Relaxed structures from a DFT study of the reaction AsH2C(CH3)3(g) + CH3* → AsHC(CH3)3* + CH4(g) (exchange with a surface group; the molecule's H atom bonds to the surface group's C atom, and the rest of the molecule stays on the surface) at a surface Al atom on otherwise clean AlAs(110)

They can include metastable forms and reference structures, such as a clean host or a free molecule. Learned potentials proposed many of the starting structures, and made any amorphous part.

A slab (Al30As31C4H23), relaxed in r2SCAN+rVV10 with the first 24 atoms held:
88
Lattice="12.0183 0 0 0 11.331 0 0 0 27.5" pbc="T T F"
H 0 0.912 6
H 4.006 0.912 6
H 8.012 0.912 6
H 2.003 3.366 6.041
H 6.009 3.366 6.041
H 10.015 3.366 6.041
H 0 6.578 6
H 4.006 6.578 6
H 8.012 6.578 6
H 2.003 9.031 6.041
H 6.009 9.031 6.041
H 10.015 9.031 6.041
Al 0 0 7.29
Al 4.006 0 7.29
Al 8.012 0 7.29
As 2.003 4.249 7.29
As 6.009 4.249 7.29
As 10.015 4.249 7.29
Al 0 5.665 7.29
Al 4.006 5.665 7.29
Al 8.012 5.665 7.29
As 2.003 9.915 7.29
As 6.009 9.915 7.29
As 10.015 9.915 7.29
Al 6.009 2.756 9.245
As 3.999 1.347 9.308
As 12.017 1.34 9.336
As 8.02 1.353 9.303
Al 1.998 2.762 9.265
Al 10.019 2.771 9.283
As 4.005 7.012 9.327
As 8.017 7.005 9.33
As 12.016 7.01 9.313
Al 1.998 8.42 9.267
Al 6.014 8.419 9.259
Al 10.016 8.421 9.263
As 6.013 4.172 11.239
Al 3.978 11.209 11.247
Al 8.045 11.231 11.249
As 2 4.202 11.276
As 10.012 4.175 11.321
Al 4.024 5.602 11.323
Al 8.01 5.604 11.336
Al 12 5.605 11.299
As 1.983 9.787 11.319
As 6.017 9.832 11.272
As 10.028 9.796 11.307
Al 12.015 11.261 11.332
As 3.976 1.344 13.209
As 8.064 1.362 13.208
Al 6.016 2.697 13.199
As 12.004 1.42 13.347
Al 2.023 2.793 13.284
As 12.007 7.048 13.308
Al 6.025 8.465 13.344
Al 9.989 2.869 13.438
As 4.05 6.989 13.353
As 7.974 6.965 13.375
Al 2.042 8.423 13.418
Al 9.956 8.427 13.396
Al 12.015 10.846 14.841
Al 3.99 10.874 14.791
Al 8.029 10.897 14.793
Al 11.83 5.287 14.936
As 6.027 3.653 15.349
As 2.096 4.383 15.262
Al 7.791 5.345 15.259
Al 4.455 5.466 15.253
As 6.013 9.772 15.438
As 2.011 9.702 15.525
As 10.001 9.701 15.51
As 9.916 4.06 15.624
H 1.959 3.374 16.378
As 6.127 6.422 16.934
H 6.145 7.841 17.449
H 4.692 3.871 18.046
H 7.249 3.736 18.08
H 3.873 5.295 18.718
C 6.046 5.439 18.712
C 7.25 4.513 18.845
C 4.747 4.647 18.811
H 8.191 5.063 18.777
H 7.006 7.104 19.742
H 5.239 7.198 19.718
H 7.218 4.021 19.823
H 4.698 4.156 19.79
C 6.088 6.516 19.792
H 6.05 6.034 20.775

A slab (Al30As31C4H23), relaxed in r2SCAN+rVV10 with the first 24 atoms held:
88
Lattice="12.0183 0 0 0 11.331 0 0 0 27.5" pbc="T T F"
H 0 0.912 6
H 4.006 0.912 6
H 8.012 0.912 6
H 2.003 3.366 6.041
H 6.009 3.366 6.041
H 10.015 3.366 6.041
H 0 6.578 6
H 4.006 6.578 6
H 8.012 6.578 6
H 2.003 9.031 6.041
H 6.009 9.031 6.041
H 10.015 9.031 6.041
Al 0 0 7.29
Al 4.006 0 7.29
Al 8.012 0 7.29
As 2.003 4.249 7.29
As 6.009 4.249 7.29
As 10.015 4.249 7.29
Al 0 5.665 7.29
Al 4.006 5.665 7.29
Al 8.012 5.665 7.29
As 2.003 9.915 7.29
As 6.009 9.915 7.29
As 10.015 9.915 7.29
Al 2.01 2.747 9.248
As 0 1.343 9.325
As 4.006 1.332 9.33
As 8.01 1.351 9.317
Al 6.001 2.755 9.265
Al 10.015 2.755 9.264
As 4.008 7.02 9.31
As 8.013 7.009 9.318
As 12.016 7.017 9.311
Al 2.003 8.434 9.273
Al 6.015 8.433 9.269
Al 10.011 8.432 9.269
As 6.01 4.144 11.306
As 10.008 4.141 11.306
As 2.005 4.168 11.262
Al 4.022 5.584 11.27
Al 8.008 5.581 11.291
Al 12.002 5.572 11.266
As 2.005 9.825 11.302
As 6.018 9.837 11.286
As 10.007 9.838 11.293
Al 0.002 11.251 11.308
Al 4.011 11.254 11.332
Al 8.009 11.273 11.304
Al 2.049 2.68 13.227
As 4.019 7.072 13.237
As 12.013 7.055 13.232
As 0.002 1.335 13.344
As 8.003 1.354 13.337
As 7.998 7.037 13.277
As 4.021 1.273 13.367
Al 5.97 2.753 13.376
Al 10.015 2.761 13.379
Al 2.006 8.494 13.404
Al 6.012 8.516 13.384
Al 9.997 8.469 13.363
Al 8.007 5.209 14.837
Al 4.209 5.309 14.826
Al 11.815 5.299 14.826
Al 0.034 10.774 14.889
Al 7.987 10.804 14.885
As 2.005 4.293 15.165
Al 3.989 11.132 15.404
As 6.046 3.992 15.545
As 9.975 3.99 15.549
As 2.015 9.628 15.528
As 10.011 9.65 15.509
As 5.994 9.663 15.515
H 2.129 3.335 16.335
As 3.684 1.412 17.27
H 6.625 0.521 17.597
H 2.435 0.691 17.763
H 6.445 2.171 18.214
H 4.975 10.037 18.281
C 6.298 1.116 18.453
C 4.848 0.814 18.815
C 4.665 10.664 19.119
H 6.949 0.865 19.299
H 3.625 10.43 19.354
H 4.555 2.72 19.829
C 4.424 1.653 20.017
H 5.278 10.388 19.986
H 3.379 1.478 20.278
H 5.036 1.385 20.887
